DFT results

ZnO (space group P63mc) with 1.39% Mo occupancy of the Zn sites (5.9×10²⁰ Mo atoms per cm³), neutral dopant in a 3m configuration, repeated periodically, cell clamped at the dopant-free r2SCAN lattice, SO coupling ignored
functional: LAK on r²SCAN geometries
remark: not checked against measurements
mean energy of the second-lowest minority-spin Mo d level in the conduction band (above the valence band edge): 3.92 eV
bottom of the second-lowest minority-spin Mo d level in the conduction band (above the valence band edge): 3.81 eV
top of the second-lowest minority-spin Mo d level in the conduction band (above the valence band edge): 4.13 eV
filling of the second-lowest minority-spin Mo d level in the conduction band: 0.0 %
share on Mo of the second-lowest minority-spin Mo d level in the conduction band: 50 %